DFT results

Si/Ti-terminated Ti5Si3(0001) with one Ti atom 1.1 Å below the surface replaced by Ge; rev-vdW-DF2; z(Ge) − z(top atoms of clean surface) -0.79 Å; Ge off-centering distance 0.34 Å; shortest d(Ge–Si) 2.50 Å; shortest d(Ge–Ti) 2.91 Å; Bader charge of the germanium atom -0.33 e; largest shift in a host atom's position 0.14 Å
Si/Ti-terminated TiSi(210) with one Ti atom 0.8 Å below the surface replaced by Ge, b < c < a setting; rev-vdW-DF2; z(Ge) − z(top atoms of clean surface) -0.58 Å; Ge off-centering distance 0.38 Å; shortest d(Ge–Si) 2.55 Å; shortest d(Ge–Ti) 2.92 Å; Bader charge of the germanium atom -0.09 e; largest shift in a host atom's position 0.24 Å